DFT-r2SCAN run on Na5HF4 (space group C2/m) finished: mean distance from F to its 6 nearest neighbours = 2.299 Å
DFT-r2SCAN run on Na5HCl3F (space group Cm) finished: mean distance from F to its 6 nearest neighbours = 2.463 Å, mean distance from Cl to its 6 nearest neighbours = 2.743 Å
DFT-HSE06 run on Fr6H2Br3F (space group Cm) finished: mean distance from F to its 6 nearest neighbours = 3.283 Å, mean distance from Br to its 6 nearest neighbours = 3.672 Å
DFT-r2SCAN run on Ba2N2F (space group C2/c) finished: mean distance from F to its 6 nearest neighbours = 2.942 Å